Simulation summary

self-trapped holes (a peroxide at charge +2) in amorphous InGaZnO4 of low density (4.75 g/cm³), on atoms within a few Å of an O site at the top of the valence band, originally bonded to Zn at 1.91 Å, Zn at 1.98 Å, In at 2.06 Å, Fermi level at the conduction band minimum, against the perfect film by HISS (remark: a learned potential made the glass; not checked against measurements, and a related check on crystals missed; a single hole may be bound too weakly; one site in one model) => formation energy in charge state +1 2.24 eV
Si2(ads) on RuAl(100) with Al termination by RPBE//rev-vdW-DF2 (remark: the same calculation in rev-vdW-DF2 missed its lab check) => ΔE_form (ref. SiH4(g) and H2(g)) 0.17 eV
Al(N(CH3)2)F fragment adsorbed on the (110) surface of RhAl terminated by both aluminum and rhodium by RPBE//rev-vdW-DF2 (remark: the same calculation in rev-vdW-DF2 missed its lab check) => formation energy (reference states: Al(s), CH4(g), NH3(g), HF(g), H2(g)) -0.54 eV
Al2O3/GaN(0001) interface with a nearby oxygen vacancy, interface 1 between GaN (Ga face, (0001)) and amorphous Al2O3, 3.1 Å into the Al2O3, 3 Al nearest neighbours, E_F at VBM (GaN), with respect to O2 molecules by HSE06 (remark: one site in one model; not converged with the cell's size; a lower structure may be missing; not checked against measurements) => defect formation energy in charge state +2 0.79 eV
SiCl2CH3 adsorbed on Si-terminated NbSi2(10-12) by RPBE//rev-vdW-DF2 (remark: the same calculation in rev-vdW-DF2 missed its lab check) => formation energy relative to CH4(g), SiH4(g), HCl(g) and H2(g) -1.11 eV
one added water molecule (whole or as two hydroxyls) in amorphous In-Zn oxide (In:Zn = 1:2), at a site beside a void where it rests at charge 0 as two hydroxyls, with O bonded to Zn at 1.99 Å, Zn at 2.14 Å, In at 2.27 Å, and O bonded to Zn at 2.09 Å, In at 2.17 Å, Fermi level at the conduction band minimum, against water vapour by r²SCAN (remark: a learned potential made the glass; not checked against measurements, and a related check on crystals missed; without dispersion; one site in one model) => formation energy in charge state 0 -1.70 eV
CH3C(CH3)OH on Mo(110) by r2SCAN+rVV10//rev-vdW-DF2 (remark: the same calculation in rev-vdW-DF2 missed its lab check) => ΔE_form with CH4, H2O and H2 gases as the energy reference 1.73 eV
monatomic oxygen adsorbed on the (100) facet of CoSi terminated by both Co and Si after adsorption of 13.7 silicon atoms per square nanometer, in-plane cell area 1.17 nm² by rev-vdW-DF2 (remark: this method missed its lab check on clean surfaces) => ΔE_form (ref. H2O(g) and H2(g)) -1.50 eV, coverage-induced change in adsorption energy from the clean surface (positive if weaker) -1.05 eV
interstitial H near the interface of amorphous SiO2 on amorphous InGaZnO4 (model 2), 1.5 Å into the amorphous SiO2 from interface 1, bonded to 1 O at charge +1, bonded to 1 O at charge -1, Fermi level at the VBM of amorphous InGaZnO4, against H2 molecules by HSE06 (remark: one site in one model; includes a wider rearrangement of the stack; the H stays a proton, with its electrons on the stack's own atoms; not checked against measurements) => defect formation energy in charge state -1 3.56 eV
adsorbed CH3CH on Al/Ni-terminated NiAl(110) by r2SCAN+rVV10//rev-vdW-DF2 (remark: the same calculation in rev-vdW-DF2 missed its lab check) => ΔE_form (ref. CH4(g) and H2(g)) 2.23 eV
Rh(cyclo[CH2CH2CHCHCH2CHCHCH]) adsorbed on Rh(211) by rev-vdW-DF2 (remark: this method missed its lab check) => ΔE_f (vs. Rh(s), CH4(g), H2(g)) 6.00 eV
N_O defect in amorphous Ga2O3, O site, originally CN = 3 with r(O–Ga) = 1.85, 1.85, 1.96 Å, E_C − E_F = 0, w.r.t. ½N2 and ½O2 by DD-PBE0 (remark: a learned potential made the glass; not checked against measurements, and a related check on crystals missed; a single hole may be bound too weakly; one site in one model) => formation energy in charge state 0 5.04 eV